Calculated properties

* LaAgS (P4/nmm, tetragonal): MACE-MPA-0 (machine-learned potential) (remark: without LO-TO splitting) highest optical phonon frequency at Γ 245 1/cm